RPBE predicts that diffusion of the pair of substitutional S and a vacancy on Si sites along the (114)[1-10] symmetric tilt grain boundary in C11b WSi2 (remark: not checked against measurements) has a migration barrier in the easiest direction minus the bulk's, plus the segregation energy of -1.73 eV. GGA-PBEsol gives diffusion of the Si vacancy along the coincidence interface of tetragonal MoSi2(110) with Ti(0001) (4:9 interface supercell, azimuthal rotation 0.1°, misfit strain of 2.8% and 2.5% taken up by Ti) (remark: the same calculation in r2SCAN missed its lab check; an idealized interface) a migration barrier in the easiest direction minus the bulk's, plus the segregation energy of 0.16 eV.